Calculated properties

| crystal | symmetry | method | result | experimental value |
|---|---|---|---|---|
| BaMgS₂ | #123 | DFT-PBEsol | density 3.605 g/cm³; mean nearest-neighbour (NN) spacing 2.952 angstrom; average distance from Mg to its 6 nearest neighbors 2.962 angstrom; average distance from Ba to its 6 nearest neighbors 2.962 angstrom | - |
| C15 Rh₂La | - | DFT-PBEsol | density 10.52 g/cm³; mean nearest-neighbour (NN) spacing 2.834 angstrom; lattice constant a 7.579 angstrom; mean distance d_avg of the 6 nearest atoms from the Rh site 2.680 angstrom | a = 7.64 Å (C15 Cu2Mg type) |
| InSn | P4/mmm | DFT-r2SCAN | density 7.200 g/cm³; mean nearest-neighbour (NN) spacing 3.252 angstrom; average distance from In to its 12 nearest neighbors 3.371 angstrom; average distance from Sn to its 12 nearest neighbors 3.371 angstrom | - |
| InAl₂As₃ | #44 | DFT-PBEsol | density 4.444 g/cm³; mean nearest-neighbour (NN) spacing 2.482 angstrom; lattice constant a 4.108 angstrom; length of lattice vector b 12.32 angstrom; cell parameter along the c axis 5.812 angstrom; mean distance d_avg of the 4 nearest atoms from the In site 2.623 angstrom | - |
| MoTaCN | #156 | DFT-PBEsol | density 12.26 g/cm³; mean nearest-neighbour (NN) spacing 2.163 angstrom; lattice constant a 2.937 angstrom; cell parameter along the c axis 5.490 angstrom; mean distance d_avg of the 6 nearest atoms from the Mo site 2.155 angstrom | - |
| γ-CuI | - | DFT-r2SCAN | density 5.798 g/cm³; mean nearest-neighbour (NN) spacing 2.607 angstrom; lattice constant a 6.020 angstrom; mean distance d_avg of the 4 nearest atoms from the I site 2.607 angstrom | density 5.71 g/cm³ (marshite, X-ray density), a = 6.05 Å (zincblende, 298 K) |
| In₂AlSb₃ | #119 | DFT-PBEsol | density 5.254 g/cm³; mean nearest-neighbour (NN) spacing 2.751 angstrom; lattice constant a 4.531 angstrom; cell parameter along the c axis 19.15 angstrom; mean distance d_avg of the 4 nearest atoms from the Sb site 2.772 angstrom | - |
| HfAlCN | #156 | DFT-r2SCAN | density 8.601 g/cm³; mean nearest-neighbour (NN) spacing 2.128 angstrom; lattice constant a 3.070 angstrom; cell parameter along the c axis 5.475 angstrom; mean distance d_avg of the 6 nearest atoms from the Al site 2.194 angstrom | - |